First-principles data

Calculations on P on Ge's site in diamond-cubic Ge (Fd-3m) (charge +1, no free-carrier scattering) with PBEsol (partly with r²SCAN force constants) + T-matrix and Boltzmann transport (remark: the same calculation in r2SCAN missed its lab check on dopants that give free carriers; the host's gap nearly or wholly closes in this functional) yield a defect concentration giving ΔκL/κL,0 = −10% at room temperature of 8.8e+19 cm^-3.

Calculations on a Ga_In center in cubic indium oxide (In site with S6 symmetry, neutral charge state) with r²SCAN + T-matrix and Boltzmann transport (remark: this method missed its lab check) yield a defect concentration giving ΔκL/κL,0 = −10% at room temperature of 4.3e+20 cm^-3.